compound; symmetry; system; functional; strain perpendicular to the (0001) plane [%]
HfAsI; P3m1; -1% biaxial strain in the (0001) plane; PBE+D3(BJ); 0.365
Mg2CdPAs; P3m1; +1.2% biaxial strain in the (0001) plane; PBE; -0.775
rhombohedral Sn2ZnMgO6; R3; ε_biax = +3.6% in the (0001) plane; PBEsol; -2.786
hexagonal ZnS; P6_3mc; ε_biax = +1.6% in the (0001) plane; r2SCAN; -0.908